Computed values

r2SCAN run on amorphous Si37La36Al20Ta7 oxide (remark: a learned potential made the glass) finished: formation energy E_f = -3.291 eV/atom